Relaxed structures from a DFT study of the reaction O-H* + O-Sn(iPr)(NMe2)2* → (O)2Sn(iPr)(NMe2)* + HNMe2 (later ligand exchange; following O-H* + Sn(iPr)(NMe2)3 → O-Sn(iPr)(NMe2)2* + HNMe2; the grafted Sn is bonded to one O of the surface) on amorphous SiO2 with 4.1 OH per nm²

They can include metastable forms, forms that only their symmetry keeps from distorting, and reference structures, such as a clean host or a free molecule. Many lattices were held, and may come from another functional. Learned potentials proposed many of the starting structures, and made any amorphous part.

A slab (7 C, 30 H, 2 N, 60 O, 29 Si and 1 Sn atoms), relaxed in r2SCAN+rVV10 with the first 34 atoms held:
129
Lattice="12.0481 0 0 -0.1842 12.0409 0 0 0 27.5" pbc="T T F"
H 6.495 8.504 6
H 1.397 2.37 6.221
H 5.891 4.253 6.189
H 11.44 11.547 6.235
O 0.269 11.591 6.618
O 0.771 2.226 6.933
O 8.161 3.645 7.092
H 10.633 4.226 7.212
Si 6.606 3.958 7.436
Si 6.571 8.685 7.449
Si 0.771 0.764 7.654
O 7.192 10.182 7.743
H 2.94 4.14 7.884
Si 9.444 3.98 8.027
O 5.941 2.668 8.148
O 7.549 7.546 8.092
O 5.076 8.57 8.086
O 2.237 0.405 8.21
O 6.488 5.182 8.481
O 9.145 0.083 8.704
O 11.695 0.874 8.784
O 9.067 5.368 8.81
O 3.884 10.753 8.875
O 9.703 2.679 8.951
Si 7.654 6.183 8.968
Si 7.948 10.878 9
Si 3.326 0.06 9.347
Si 10.2 1.178 9.301
Si 4.285 9.267 9.312
O 8.806 9.659 9.647
O 2.968 8.441 9.835
O 6.863 11.426 10.101
O 5.329 9.28 10.562
O 2.308 11.819 10.685
Si 3.009 4.285 9.327
O 3.001 5.882 9.447
O 4.476 1.163 9.664
Si 5.368 2.517 9.679
O 4.381 3.748 9.992
O 1.801 3.563 10.141
O 7.312 6.445 10.524
Si 2.855 7.013 10.56
O 10.306 1.067 10.906
O 6.503 2.629 10.862
Si 9.223 9.487 11.207
O 1.405 6.789 11.251
O 11.716 3.217 11.542
O 10.711 10.002 11.478
O 4.15 7.005 11.552
Si 1.283 3.282 11.654
O 9.02 7.976 11.705
Si 7.094 11.457 11.707
O 9.024 3.152 11.799
Si 10.433 2.321 11.937
Si 7.666 7.115 11.943
Si 4.957 8.388 11.902
O 7.882 0.842 12.115
Si 7.591 2.422 12.058
O 8.21 10.374 12.098
Si 2.015 0.262 12.151
O 1.96 1.902 12.228
O 0.338 11.776 12.391
O 6.409 8.007 12.489
O 1.658 4.56 12.613
Si 1.134 6.112 12.703
O 5.845 11.197 12.701
O 3.923 9.209 12.83
Si 11.43 10.557 12.818
O 7.978 6.056 13.104
O 11.66 6.169 13.259
O 2.768 11.589 13.277
O 10.69 1.794 13.426
O 0.22 9.287 13.36
O 7.189 2.762 13.618
O 1.937 7.122 13.709
O 10.356 11.187 13.873
Si 3.341 10.217 13.956
Si 5.948 11.17 14.349
Si 1.129 8.398 14.371
Si 10.353 0.649 14.531
H 4.187 3.421 14.472
H 8.045 10.417 14.548
H 1.789 2.89 14.625
H 7.68 4.271 14.595
Si 8.215 6.328 14.704
H 3.325 4.918 14.839
O 6.221 0.642 14.868
O 8.783 0.896 14.891
Si 7.395 1.738 14.928
Si 11.27 6.398 14.858
O 9.726 6.848 14.941
O 2.255 9.44 14.885
O 7.154 10.202 14.858
O 4.569 10.585 14.928
C 3.577 3.929 15.23
H 7.177 8.298 15.203
O 7.988 4.842 15.324
O 7.165 7.342 15.37
O 0.115 7.68 15.413
H 3.464 1.228 15.494
C 2.357 3.068 15.543
O 11.566 5.062 15.666
O 11.329 0.728 15.783
H 4.21 4.057 16.113
C 2.749 1.728 16.158
H 1.891 1.061 16.285
O 7.188 2.547 16.296
H 7.487 3.471 16.333
H 11.427 1.542 16.415
H 9.871 3.702 16.843
Sn 0.87 4.067 16.762
H 3.251 1.852 17.122
H 3.305 5.805 17.431
N 11.579 2.671 17.516
H 2.162 7.166 17.486
H 9.541 2.204 17.737
C 10.186 3.091 17.69
C 2.503 6.261 18.016
N 1.431 5.306 18.263
H 1.043 1.609 18.545
H 11.94 6.772 18.532
H 10.029 3.667 18.613
C 0.01 1.937 18.69
H 11.441 1.042 18.838
C 0.349 5.903 19.032
H 2.935 6.585 18.973
H 11.612 5.169 19.228
H -0.035 2.538 19.609
H 0.733 6.245 20.003

A slab (7 C, 30 H, 2 N, 60 O, 29 Si and 1 Sn atoms), relaxed in r2SCAN+rVV10 with the first 34 atoms held:
129
Lattice="12.0481 0 0 -0.1842 12.0409 0 0 0 27.5" pbc="T T F"
H 6.495 8.504 6
H 1.397 2.37 6.221
H 5.891 4.253 6.189
H 11.44 11.547 6.235
O 0.269 11.591 6.618
O 0.771 2.226 6.933
O 8.161 3.645 7.092
H 10.633 4.226 7.212
Si 6.606 3.958 7.436
Si 6.571 8.685 7.449
Si 0.771 0.764 7.654
O 7.192 10.182 7.743
H 2.94 4.14 7.884
Si 9.444 3.98 8.027
O 5.941 2.668 8.148
O 7.549 7.546 8.092
O 5.076 8.57 8.086
O 2.237 0.405 8.21
O 6.488 5.182 8.481
O 9.145 0.083 8.704
O 11.695 0.874 8.784
O 9.067 5.368 8.81
O 3.884 10.753 8.875
O 9.703 2.679 8.951
Si 7.654 6.183 8.968
Si 7.948 10.878 9
Si 3.326 0.06 9.347
Si 10.2 1.178 9.301
Si 4.285 9.267 9.312
O 8.806 9.659 9.647
O 2.968 8.441 9.835
O 6.863 11.426 10.101
O 5.329 9.28 10.562
O 2.308 11.819 10.685
Si 3.023 4.295 9.326
O 3.039 5.892 9.444
O 4.474 1.161 9.66
Si 5.368 2.511 9.669
O 4.385 3.741 9.994
O 1.805 3.604 10.145
O 7.312 6.418 10.534
Si 2.862 7.015 10.559
O 6.533 2.615 10.805
O 10.347 1.092 10.903
O 1.409 6.776 11.243
Si 9.193 9.473 11.218
O 11.723 3.277 11.536
O 10.674 9.999 11.522
O 4.135 7.026 11.577
Si 1.289 3.309 11.654
O 9 7.956 11.706
Si 7.103 11.489 11.707
O 9.039 3.18 11.774
Si 10.449 2.36 11.919
Si 4.961 8.4 11.91
Si 7.609 2.432 12.009
Si 7.654 7.082 11.961
Si 2 0.274 12.141
O 7.963 0.857 12.051
O 8.164 10.351 12.105
O 1.942 1.911 12.199
O 0.329 11.774 12.386
O 6.405 7.994 12.495
O 1.685 4.571 12.637
Si 1.163 6.123 12.709
O 5.855 11.325 12.725
O 3.967 9.255 12.85
Si 11.402 10.584 12.844
O 7.94 6.042 13.159
O 11.695 6.166 13.286
O 2.757 11.62 13.273
O 10.729 1.843 13.411
O 0.189 9.317 13.413
O 7.113 2.772 13.512
O 1.957 7.169 13.687
O 10.339 11.251 13.892
Si 3.364 10.27 13.958
Si 1.159 8.436 14.371
Si 5.95 11.282 14.377
Si 10.329 0.726 14.521
H 8.02 10.43 14.526
H 3.053 2.485 14.737
Si 8.265 6.446 14.713
O 9.721 7.184 14.724
H 1.291 2.625 14.752
Si 11.2 6.547 14.813
O 6.234 0.735 14.949
O 8.767 1.024 14.855
Si 7.375 1.879 14.874
O 2.283 9.475 14.882
O 7.129 10.268 14.863
O 4.567 10.683 14.94
H 7.026 8.291 15.141
H 2.448 4.813 15.296
C 2.185 2.678 15.378
O 7.128 7.357 15.385
O 0.176 7.683 15.432
O 8.425 5.087 15.602
O 11.168 5.218 15.726
O 11.279 0.81 15.8
H 9.372 4.899 15.772
H 7.538 3.733 16.041
H 2.126 1.859 16.102
C 2.357 4.032 16.059
O 7.217 2.814 16.164
H 11.377 1.645 16.367
H 4.462 3.755 16.406
C 3.578 4.073 16.972
Sn 0.493 4.524 17.058
H 9.582 3.532 17.406
H 3.779 5.073 17.36
N 11.553 2.78 17.59
H 3.483 3.388 17.821
H 9.702 1.918 18.092
C 10.175 2.907 18.075
H 10.895 7.306 18.127
H 1.307 7.695 18.114
H 1.326 1.886 18.2
C 0.293 1.99 18.546
H 11.917 0.981 18.621
H 10.278 5.712 18.608
N 0.339 5.844 18.589
H 2.381 6.369 18.619
C 11.073 6.441 18.785
C 1.4 6.822 18.78
H 10.121 3.328 19.089
H 0.304 2.434 19.552
H 10.98 6.789 19.823
H 1.375 7.191 19.814

A slab (7 C, 30 H, 2 N, 60 O, 29 Si and 1 Sn atoms), relaxed in r2SCAN+rVV10 with the first 34 atoms held:
129
Lattice="12.0481 0 0 -0.1842 12.0409 0 0 0 27.5" pbc="T T F"
H 6.495 8.504 6
H 1.397 2.37 6.221
H 5.891 4.253 6.189
H 11.44 11.547 6.235
O 0.269 11.591 6.618
O 0.771 2.226 6.933
O 8.161 3.645 7.092
H 10.633 4.226 7.212
Si 6.606 3.958 7.436
Si 6.571 8.685 7.449
Si 0.771 0.764 7.654
O 7.192 10.182 7.743
H 2.94 4.14 7.884
Si 9.444 3.98 8.027
O 5.941 2.668 8.148
O 7.549 7.546 8.092
O 5.076 8.57 8.086
O 2.237 0.405 8.21
O 6.488 5.182 8.481
O 9.145 0.083 8.704
O 11.695 0.874 8.784
O 9.067 5.368 8.81
O 3.884 10.753 8.875
O 9.703 2.679 8.951
Si 7.654 6.183 8.968
Si 7.948 10.878 9
Si 3.326 0.06 9.347
Si 10.2 1.178 9.301
Si 4.285 9.267 9.312
O 8.806 9.659 9.647
O 2.968 8.441 9.835
O 6.863 11.426 10.101
O 5.329 9.28 10.562
O 2.308 11.819 10.685
Si 3.022 4.295 9.323
O 3.043 5.893 9.436
O 4.474 1.161 9.66
Si 5.365 2.513 9.668
O 4.383 3.743 9.993
O 1.805 3.6 10.141
O 7.34 6.409 10.547
Si 2.857 7.012 10.553
O 6.528 2.627 10.807
O 10.34 1.085 10.903
O 1.398 6.768 11.219
Si 9.19 9.483 11.221
O 11.725 3.262 11.526
O 10.672 10.01 11.511
O 4.128 7.022 11.575
O 9.044 3.188 11.743
Si 1.289 3.306 11.65
O 9.004 7.969 11.73
Si 7.098 11.496 11.705
Si 10.446 2.359 11.911
Si 4.956 8.396 11.906
O 7.951 0.868 12.048
Si 7.617 2.445 11.997
Si 7.663 7.086 11.976
Si 1.998 0.276 12.139
O 8.158 10.36 12.103
O 1.951 1.915 12.204
O 0.32 11.792 12.371
O 6.4 7.989 12.484
O 1.672 4.572 12.628
Si 1.139 6.123 12.686
O 5.836 11.345 12.712
Si 11.408 10.589 12.83
O 3.968 9.251 12.85
O 7.948 6.089 13.218
O 11.666 6.181 13.248
O 2.742 11.608 13.274
O 10.695 1.851 13.411
O 0.203 9.328 13.392
O 7.163 2.802 13.512
O 1.939 7.164 13.663
O 10.353 11.245 13.887
Si 3.351 10.259 13.956
Si 1.14 8.423 14.36
Si 5.916 11.342 14.362
Si 10.33 0.717 14.513
H 2.031 2.56 14.666
H 8.039 10.768 14.721
O 8.743 0.935 14.818
H 3.125 4.933 14.805
Si 11.3 6.397 14.848
Si 8.182 6.547 14.772
O 6.187 0.805 14.914
Si 7.403 1.875 14.852
O 2.279 9.452 14.879
O 7.154 10.41 14.873
O 4.559 10.697 14.929
O 9.757 6.824 14.964
H 7.271 8.695 15.016
O 7.272 7.757 15.289
H 3.521 1.915 15.357
O 0.149 7.676 15.408
C 2.536 2.327 15.607
H 4.551 4.229 15.561
O 11.621 5.049 15.635
O 11.258 0.814 15.801
C 3.555 4.642 15.766
O 7.712 5.34 15.788
H 7.558 3.739 16.009
H 1.959 1.542 16.105
O 7.357 2.789 16.161
H 11.373 1.646 16.388
H 3.68 5.549 16.366
H 7.051 5.678 16.403
C 2.707 3.58 16.461
H 9.798 3.801 17.111
Sn 0.759 4.32 17.063
H 3.172 3.312 17.419
N 11.562 2.743 17.572
H 9.542 2.236 17.888
C 10.181 3.127 17.88
H 11.63 7.446 18.077
H 2.078 7.317 18.249
H 1.093 1.614 18.407
H 10.678 5.983 18.382
C 0.064 1.905 18.642
N 0.712 5.696 18.55
H 11.522 0.986 18.73
C 11.575 6.529 18.684
H 2.806 5.777 18.766
H 10.092 3.617 18.862
C 1.928 6.421 18.876
H 0.059 2.411 19.619
H 11.446 6.829 19.734
H 1.897 6.756 19.922

A slab (7 C, 30 H, 2 N, 60 O, 29 Si and 1 Sn atoms), relaxed in r2SCAN+rVV10 with the first 34 atoms held:
129
Lattice="12.0481 0 0 -0.1842 12.0409 0 0 0 27.5" pbc="T T F"
H 6.495 8.504 6
H 1.397 2.37 6.221
H 5.891 4.253 6.189
H 11.44 11.547 6.236
O 0.269 11.59 6.618
O 0.771 2.226 6.933
O 8.161 3.645 7.092
H 10.634 4.226 7.212
Si 6.606 3.958 7.436
Si 6.571 8.685 7.449
Si 0.771 0.764 7.654
O 7.192 10.182 7.744
H 2.94 4.14 7.884
Si 9.444 3.98 8.027
O 5.941 2.668 8.148
O 7.549 7.546 8.092
O 5.076 8.57 8.086
O 2.237 0.405 8.21
O 6.488 5.182 8.481
O 9.145 0.083 8.704
O 11.695 0.874 8.784
O 9.067 5.368 8.81
O 3.884 10.753 8.875
O 9.703 2.679 8.951
Si 7.654 6.183 8.968
Si 7.948 10.878 9
Si 3.326 0.06 9.346
Si 10.2 1.178 9.301
Si 4.285 9.267 9.312
O 8.806 9.659 9.647
O 2.968 8.441 9.835
O 6.863 11.426 10.101
O 5.329 9.28 10.562
O 2.308 11.819 10.685
Si 3.019 4.292 9.326
O 3.018 5.889 9.458
O 4.472 1.163 9.66
Si 5.367 2.514 9.67
O 4.385 3.746 9.993
O 1.807 3.578 10.135
O 7.313 6.416 10.535
Si 2.851 7.018 10.569
O 6.528 2.617 10.812
O 10.349 1.093 10.902
Si 9.193 9.472 11.217
O 1.405 6.786 11.265
O 11.724 3.283 11.529
O 10.677 9.992 11.516
Si 1.291 3.308 11.649
O 4.131 7.029 11.582
O 8.997 7.955 11.708
Si 7.107 11.492 11.706
O 9.04 3.185 11.762
Si 10.45 2.367 11.909
Si 4.96 8.402 11.911
O 7.968 0.86 12.047
Si 7.613 2.435 12.009
Si 7.651 7.081 11.962
Si 2.001 0.277 12.14
O 8.167 10.353 12.105
O 1.938 1.912 12.208
O 0.33 11.774 12.378
O 6.404 7.995 12.495
O 1.7 4.571 12.615
Si 1.178 6.116 12.732
O 5.859 11.336 12.728
Si 11.409 10.579 12.832
O 3.973 9.262 12.854
O 7.934 6.047 13.167
O 11.708 6.153 13.31
O 2.758 11.625 13.274
O 10.725 1.848 13.401
O 0.204 9.318 13.4
O 7.139 2.772 13.52
O 1.969 7.177 13.695
O 10.348 11.241 13.885
Si 3.37 10.279 13.959
H 3.005 3.144 14.403
Si 1.17 8.443 14.366
Si 5.956 11.294 14.38
Si 10.343 0.72 14.501
H 8.024 10.44 14.528
Si 8.262 6.468 14.716
O 9.72 7.208 14.708
Si 11.197 6.569 14.816
O 8.785 0.999 14.854
Si 7.404 1.876 14.879
O 2.29 9.484 14.886
O 7.133 10.274 14.863
O 4.571 10.697 14.941
O 6.251 0.744 14.959
H 3.83 5.375 15.065
H 7.032 8.325 15.129
H 1.6 2.451 15.221
C 2.503 3.052 15.372
O 7.13 7.392 15.38
O 0.178 7.706 15.433
O 8.417 5.124 15.627
O 11.318 0.812 15.766
H 9.362 4.95 15.822
O 11.138 5.281 15.785
N 2.172 4.376 15.875
H 3.182 2.5 16.042
H 7.574 3.738 16.042
C 3.348 5.219 16.039
O 7.289 2.808 16.176
H 11.478 1.671 16.263
H 3.074 6.207 16.422
H 4.098 4.778 16.713
Sn 0.558 4.663 17.035
N 11.792 2.816 17.498
H 9.791 3.51 17.535
H 1.644 1.961 17.852
H 10.918 7.276 17.856
H 10.02 1.864 18.116
C 10.46 2.868 18.112
H 1.312 6.942 18.182
H 0.271 0.954 18.32
C 0.647 1.983 18.301
C 0.623 6.188 18.579
C 11.293 6.809 18.769
H 10.555 6.071 19.1
H 10.483 3.229 19.152
H 0.737 2.329 19.342
H 11.344 7.586 19.541
H 2.181 5.167 19.736
C 1.185 5.599 19.87
H 0.53 4.821 20.274
H 1.266 6.381 20.633

A slab (7 C, 30 H, 2 N, 60 O, 29 Si and 1 Sn atoms), relaxed in r2SCAN+rVV10 with the first 34 atoms held:
129
Lattice="12.0481 0 0 -0.1842 12.0409 0 0 0 27.5" pbc="T T F"
H 6.495 8.504 6
H 1.397 2.37 6.221
H 5.891 4.253 6.189
H 11.44 11.547 6.236
O 0.269 11.59 6.618
O 0.771 2.226 6.933
O 8.161 3.645 7.092
H 10.634 4.226 7.212
Si 6.606 3.958 7.436
Si 6.571 8.685 7.449
Si 0.771 0.764 7.654
O 7.192 10.182 7.744
H 2.94 4.14 7.884
Si 9.444 3.98 8.027
O 5.941 2.668 8.148
O 7.549 7.546 8.092
O 5.076 8.57 8.086
O 2.237 0.405 8.21
O 6.488 5.182 8.481
O 9.145 0.083 8.704
O 11.695 0.874 8.784
O 9.067 5.368 8.81
O 3.884 10.753 8.875
O 9.703 2.679 8.951
Si 7.654 6.183 8.968
Si 7.948 10.878 9
Si 3.326 0.06 9.346
Si 10.2 1.178 9.301
Si 4.285 9.267 9.312
O 8.806 9.659 9.647
O 2.968 8.441 9.835
O 6.863 11.426 10.101
O 5.329 9.28 10.562
O 2.308 11.819 10.685
Si 3.015 4.291 9.325
O 3.012 5.888 9.45
O 4.472 1.165 9.662
Si 5.365 2.517 9.669
O 4.383 3.749 9.992
O 1.806 3.576 10.139
O 7.34 6.408 10.547
Si 2.849 7.016 10.562
O 6.527 2.634 10.809
O 10.343 1.083 10.902
O 1.395 6.788 11.247
Si 9.193 9.48 11.219
O 11.73 3.255 11.539
O 10.68 10 11.501
O 4.128 7.021 11.574
O 9.049 3.185 11.748
Si 1.295 3.3 11.652
O 9.006 7.967 11.728
Si 7.102 11.494 11.705
Si 10.448 2.351 11.917
Si 4.958 8.394 11.905
O 7.953 0.869 12.037
Si 7.618 2.445 11.996
Si 7.664 7.085 11.975
Si 2.002 0.274 12.14
O 8.166 10.361 12.102
O 1.958 1.914 12.223
O 0.324 11.789 12.365
O 6.402 7.989 12.483
O 1.685 4.572 12.617
Si 1.147 6.12 12.707
O 5.844 11.342 12.717
Si 11.42 10.577 12.818
O 3.97 9.247 12.852
O 7.948 6.085 13.215
O 11.682 6.155 13.288
O 2.747 11.606 13.272
O 10.698 1.835 13.415
O 0.229 9.319 13.367
O 7.164 2.795 13.513
O 1.949 7.151 13.694
O 10.367 11.224 13.881
Si 3.355 10.256 13.957
Si 1.147 8.425 14.364
Si 5.92 11.341 14.367
Si 10.33 0.692 14.511
H 4.172 3.525 14.526
H 1.786 2.929 14.643
O 8.736 0.898 14.792
Si 7.414 1.862 14.849
Si 8.181 6.547 14.769
H 8.035 10.775 14.756
O 6.187 0.804 14.919
H 3.264 4.981 14.941
Si 11.294 6.417 14.878
O 2.282 9.457 14.884
O 7.151 10.404 14.884
O 4.56 10.697 14.93
O 9.751 6.854 14.951
H 7.265 8.687 15.026
C 3.544 3.986 15.298
O 7.256 7.746 15.287
O 0.14 7.705 15.413
H 3.489 1.268 15.47
C 2.345 3.083 15.572
O 11.573 5.103 15.731
O 11.241 0.8 15.807
O 7.728 5.33 15.778
H 7.591 3.727 16.003
C 2.752 1.727 16.139
H 1.902 1.044 16.223
O 7.413 2.773 16.16
H 4.166 4.103 16.19
H 7.104 5.668 16.43
H 11.273 1.617 16.454
Sn 0.838 4.049 16.795
H 3.232 1.818 17.119
H 9.842 3.952 17.136
N 11.489 2.702 17.555
C 10.205 3.302 17.933
H 9.462 2.512 18.089
H 3.193 6.358 18.094
H 0.829 7.311 18.196
N 1.376 5.252 18.328
H 0.917 1.43 18.374
H 3.379 4.61 18.361
H 11.536 6.179 18.417
C 2.776 5.484 18.623
C -0.022 1.909 18.665
C 0.529 6.374 18.69
H 11.316 1.114 18.922
H 10.282 3.888 18.862
H 0.157 2.515 19.565
H 2.909 5.659 19.7
H 0.565 6.538 19.777

A slab (7 C, 30 H, 2 N, 60 O, 29 Si and 1 Sn atoms), relaxed in r2SCAN+rVV10 with the first 34 atoms held:
129
Lattice="12.0481 0 0 -0.1842 12.0409 0 0 0 27.5" pbc="T T F"
H 6.495 8.504 6
H 1.397 2.37 6.221
H 5.891 4.253 6.189
H 11.44 11.547 6.236
O 0.269 11.59 6.618
O 0.771 2.226 6.933
O 8.161 3.645 7.092
H 10.634 4.226 7.212
Si 6.606 3.958 7.436
Si 6.571 8.685 7.449
Si 0.771 0.764 7.654
O 7.192 10.182 7.744
H 2.94 4.14 7.884
Si 9.444 3.98 8.027
O 5.941 2.668 8.148
O 7.549 7.546 8.092
O 5.076 8.57 8.086
O 2.237 0.405 8.21
O 6.488 5.182 8.481
O 9.145 0.083 8.704
O 11.695 0.874 8.784
O 9.067 5.368 8.81
O 3.884 10.753 8.875
O 9.703 2.679 8.951
Si 7.654 6.183 8.968
Si 7.948 10.878 9
Si 3.326 0.06 9.346
Si 10.2 1.178 9.301
Si 4.285 9.267 9.312
O 8.806 9.659 9.647
O 2.968 8.441 9.835
O 6.863 11.426 10.101
O 5.329 9.28 10.562
O 2.308 11.819 10.685
Si 3.016 4.291 9.325
O 3.015 5.888 9.449
O 4.472 1.164 9.662
Si 5.365 2.517 9.669
O 4.383 3.748 9.992
O 1.807 3.577 10.139
O 7.34 6.408 10.546
Si 2.85 7.016 10.561
O 6.527 2.633 10.808
O 10.343 1.083 10.903
O 1.396 6.787 11.244
Si 9.193 9.48 11.219
O 11.73 3.255 11.538
O 10.68 10.001 11.501
O 4.129 7.021 11.573
O 9.049 3.185 11.749
Si 1.295 3.3 11.652
O 9.006 7.967 11.728
Si 7.102 11.494 11.705
Si 10.448 2.351 11.917
Si 4.958 8.394 11.905
O 7.953 0.868 12.039
Si 7.618 2.444 11.997
Si 7.664 7.085 11.975
Si 2.002 0.274 12.14
O 8.165 10.36 12.102
O 1.958 1.914 12.223
O 0.323 11.791 12.366
O 6.402 7.989 12.482
O 1.683 4.572 12.618
Si 1.146 6.121 12.705
O 5.843 11.343 12.716
Si 11.419 10.578 12.818
O 3.97 9.247 12.852
O 7.948 6.085 13.214
O 11.68 6.157 13.283
O 2.747 11.606 13.272
O 10.698 1.837 13.415
O 0.228 9.321 13.368
O 7.164 2.794 13.514
O 1.947 7.151 13.693
O 10.365 11.225 13.879
Si 3.355 10.256 13.957
Si 1.145 8.425 14.364
Si 5.921 11.34 14.366
Si 10.332 0.693 14.511
H 4.2 3.521 14.539
H 1.809 2.928 14.636
H 8.037 10.771 14.748
O 8.738 0.902 14.796
Si 8.179 6.546 14.769
O 6.188 0.803 14.919
Si 7.415 1.863 14.85
H 3.282 4.978 14.932
Si 11.294 6.415 14.875
O 2.281 9.457 14.883
O 7.152 10.403 14.881
O 4.56 10.697 14.93
O 9.75 6.845 14.954
H 7.265 8.688 15.023
C 3.562 3.987 15.3
O 7.258 7.748 15.285
O 0.137 7.704 15.41
H 3.506 1.268 15.475
C 2.362 3.084 15.568
O 11.58 5.099 15.721
O 11.245 0.798 15.806
O 7.719 5.331 15.778
H 7.585 3.728 16.005
C 2.766 1.728 16.139
H 1.916 1.045 16.218
O 7.407 2.774 16.162
H 4.174 4.114 16.198
H 7.085 5.67 16.419
H 11.285 1.617 16.452
Sn 0.851 4.053 16.784
H 3.241 1.819 17.121
H 9.845 3.926 17.103
N 11.504 2.704 17.547
C 10.218 3.302 17.916
H 9.483 2.509 18.097
H 3.225 6.352 18.174
H 0.874 7.335 18.225
N 1.388 5.268 18.303
H 0.939 1.451 18.384
H 3.378 4.592 18.372
H 11.559 6.218 18.36
C -0.006 1.923 18.666
C 2.78 5.463 18.653
C 0.543 6.387 18.677
H 10.292 3.914 18.828
H 11.338 1.123 18.924
H 0.161 2.537 19.563
H 2.883 5.59 19.741
H 0.543 6.515 19.769

A slab (7 C, 30 H, 2 N, 60 O, 29 Si and 1 Sn atoms), relaxed in r2SCAN+rVV10 with the first 34 atoms held:
129
Lattice="12.0481 0 0 -0.1842 12.0409 0 0 0 27.5" pbc="T T F"
H 6.495 8.504 6
H 1.397 2.37 6.221
H 5.891 4.253 6.189
H 11.44 11.547 6.236
O 0.269 11.59 6.618
O 0.771 2.226 6.933
O 8.161 3.645 7.092
H 10.634 4.226 7.212
Si 6.606 3.958 7.436
Si 6.571 8.685 7.449
Si 0.771 0.764 7.654
O 7.192 10.182 7.744
H 2.94 4.14 7.884
Si 9.444 3.98 8.027
O 5.941 2.668 8.148
O 7.549 7.546 8.092
O 5.076 8.57 8.086
O 2.237 0.405 8.21
O 6.488 5.182 8.481
O 9.145 0.083 8.704
O 11.695 0.874 8.784
O 9.067 5.368 8.81
O 3.884 10.753 8.875
O 9.703 2.679 8.951
Si 7.654 6.183 8.968
Si 7.948 10.878 9
Si 3.326 0.06 9.346
Si 10.2 1.178 9.301
Si 4.285 9.267 9.312
O 8.806 9.659 9.647
O 2.968 8.441 9.835
O 6.863 11.426 10.101
O 5.329 9.28 10.562
O 2.308 11.819 10.685
Si 3.014 4.294 9.318
O 2.991 5.888 9.454
O 4.467 1.167 9.66
Si 5.356 2.521 9.662
O 4.383 3.758 9.988
O 1.807 3.547 10.101
O 7.348 6.412 10.546
Si 2.829 7.017 10.567
O 6.525 2.631 10.789
O 10.348 1.099 10.904
Si 9.176 9.508 11.236
O 1.374 6.781 11.253
O 11.743 3.279 11.511
Si 1.312 3.293 11.623
O 4.116 7.019 11.571
O 10.627 10.074 11.601
O 9.042 3.21 11.699
O 9.011 7.986 11.724
Si 7.079 11.511 11.707
Si 10.449 2.393 11.884
Si 4.956 8.385 11.904
O 7.952 0.88 12.043
Si 7.622 2.458 11.965
Si 7.677 7.094 11.97
Si 2 0.262 12.14
O 8.117 10.358 12.112
O 1.959 1.9 12.188
O 0.324 11.79 12.4
O 6.398 7.97 12.484
O 1.747 4.558 12.57
Si 1.16 6.083 12.714
O 5.807 11.388 12.706
O 3.986 9.232 12.873
Si 11.391 10.628 12.919
O 8.001 6.101 13.201
O 2.742 11.576 13.259
O 10.668 1.93 13.401
O 11.719 5.999 13.355
O 7.163 2.836 13.475
O 0.127 9.331 13.488
O 1.921 7.168 13.672
Si 3.339 10.234 13.967
O 10.425 11.356 14.023
H 1.579 2.554 14.399
Si 1.096 8.391 14.401
Si 5.885 11.391 14.356
Si 10.352 0.855 14.575
O 8.734 0.982 14.838
Si 7.391 1.919 14.816
Si 8.225 6.534 14.762
H 8.001 10.977 14.841
O 6.165 0.863 14.899
H 7.473 8.801 14.895
O 2.256 9.432 14.882
O 7.156 10.506 14.869
O 4.544 10.716 14.929
H 3.722 3.681 14.963
Si 11.382 6.202 14.972
O 9.794 6.475 15.087
O 7.532 7.89 15.235
H 2.389 4.798 15.287
H 3.428 1.168 15.405
C 1.877 2.671 15.442
O 0.127 7.591 15.435
C 2.833 3.846 15.586
O 7.448 5.437 15.725
H 1.837 0.518 15.844
O 11.197 1.238 15.864
H 7.336 3.86 15.911
O 11.799 4.954 15.853
C 2.503 1.38 15.954
O 7.41 2.889 16.096
H 6.71 5.857 16.178
Sn 0.031 3.029 16.53
H 9.285 3.249 16.634
H 3.176 3.948 16.622
H 2.776 1.465 17.01
N 9.975 3.286 17.389
H 9.918 5.397 17.428
H 9.773 1.22 17.761
C 9.784 4.561 18.109
C 9.635 2.161 18.29
H 1.046 5.132 18.401
N 0.579 3.083 18.521
H 8.777 4.594 18.539
H 8.594 2.253 18.613
H 0.497 0.992 18.76
H 2.413 4.118 18.912
H 10.521 4.614 18.911
C 1.317 4.243 18.98
H 2.078 1.691 19.151
C 0.989 1.868 19.194
H 10.299 2.204 19.153
H 1.087 4.454 20.037
H 0.717 1.906 20.262
